Calculated properties

MnAl3Ge [Pmm2] / DFT-r2SCAN / total magnetic moment per atom 0.01 Bohr magnetons per atom